First-principles data

Calculations on a substitutional Li impurity (Li_C) in 3R graphite (C) (1 in 50) with rVV10 yield a ΔE_sub of 6.52 eV.
With MACE-MPA-0 (machine-learned potential), we obtain for a Ge-for-In substitution (Ge_In) in Rb2KInF6 (space group I4/m) (1 in 4) a ΔE_sub of 0.39 eV.
With optB88-vdW, we obtain for Ag substituting for Na (site 1 of 2) in Na2Te2O7 (space group Imma) (1 in 8) (remark: doubtful: it includes the strain energy of another functional's geometry) a ΔE_sub of 3.37 eV.
With HSE06, we obtain for Mg substituting for In (next to 3 P and 1 Sb) in In3Al3P5Sb (space group Pm) (1 in 6) (remark: doubtful: it includes the strain energy of another functional's geometry) a ΔE_sub of -0.14 eV.
Calculations on a Cd-for-Hg substitution (Cd_Hg) in AgCuHgGeTe4 (space group I-4) (1 in 5) with r²SCAN+D3(BJ)-ATM+SOC (remark: doubtful: it includes the strain energy of another functional's geometry) yield a ΔE_sub of -0.55 eV.
Calculations on a Hf-for-Gd substitution (Hf_Gd) in GdAgSi (space group P-62m) (1 in 9) with PBEsol yield a ΔE_sub of 0.75 eV.
With LDA, we obtain for an As-for-Sn substitution (As_Sn) (next to 1 Ge and 3 Si) in SnGeSi4 (space group P3m1) (1 in 6) (remark: doubtful: it includes the strain energy of another functional's geometry) a ΔE_sub of 0.00 eV.
Calculations on an I-for-S substitution (I_S) in Ag2Al2SSe3 (space group C2) (1 in 4) with r2SCAN yield a ΔE_sub of 2.76 eV.
With rev-vdW-DF2, we obtain for a Ta-for-Nb substitution (Ta_Nb) in 1T-NbS2 (1 in 9) (remark: doubtful: it includes the strain energy of another functional's geometry) a ΔE_sub of -0.18 eV.
With PET-OMAD-S (machine-learned potential), we obtain for a Nb-for-Ti substitution (Nb_Ti) in TiIrZn2 (space group F-43m) (1 in 8) a ΔE_sub of 0.61 eV.
Calculations on Pb substituting for Li (site 2 of 3) in Li3NbO4 (space group P2/c) (1 in 12) with r2SCAN yield a ΔE_sub of 6.11 eV.
Calculations on a Zn-for-Bi substitution (Zn_Bi) in Sr2Bi2O5 (space group P21/c) (1 in 8) with MS1 (remark: doubtful: it includes the strain energy of another functional's geometry) yield a ΔE_sub of 1.31 eV.
Calculations on Pt substituting for Mg in MgCN2 (space group R-3m) (1 in 16) with r²SCAN+rVV10 yield a ΔE_sub of 5.74 eV.
Calculations on a P-for-Se substitution (P_Se) in W2S3Se (space group P3m1) (1 in 4) with r²SCAN+D3(BJ) yield a ΔE_sub of 1.33 eV.
With PBEsol, we obtain for a P-for-Bi substitution (P_Bi) in trirutile MgBi2O6 (1 in 8) a ΔE_sub of -2.54 eV.
Calculations on an In-for-Zn substitution (In_Zn) in La2Rh3ZnP4 (space group P-4m2) (1 in 4) with r2SCAN (remark: doubtful) yield a ΔE_sub of 0.72 eV.
With LDA, we obtain for a Se-for-Ti substitution (Se_Ti) in tetragonal SrTiO3 (space group I4/mcm) (1 in 8) (remark: doubtful: it includes the strain energy of another functional's geometry) a ΔE_sub of 8.39 eV.
Calculations on a Ga-for-Si substitution (Ga_Si) in SiP2O7 (space group P21/c) (1 in 4) with r²SCAN+D3(BJ) yield a ΔE_sub of 4.53 eV.
With r²SCAN+rVV10, we obtain for a Hg-for-Al substitution (Hg_Al) in In2CrAlO6 (space group R3) (1 in 4) a ΔE_sub of 8.97 eV.
Calculations on an Al-for-Si substitution (Al_Si) in LaCu2GeSi (space group I4mm) (1 in 5) with MACE-MPA-0 (machine-learned potential) yield a ΔE_sub of 0.53 eV.
Calculations on a Sr-for-Ba substitution (Sr_Ba) (9-fold site) in BaSi2-type BaGe2 (1 in 16) with r²SCAN+D3(BJ) yield a ΔE_sub of 0.17 eV.
With r2SCAN, we obtain for a Ga-for-Si substitution (Ga_Si) in Be2SnSiP4 (space group I-4) (1 in 5) a ΔE_sub of 0.57 eV.
With r2SCAN, we obtain for a Sc-for-Hf substitution (Sc_Hf) (8-fold site) in Hf5Sn3 (space group P63/mcm) (1 in 20) a ΔE_sub of -0.36 eV.
Calculations on a Mg-for-Sn substitution (Mg_Sn) (next to 4 Au and 2 Sb) in AuSn3Sb2 (space group I4/mmm) (1 in 15) with r2SCAN yield a ΔE_sub of -0.45 eV.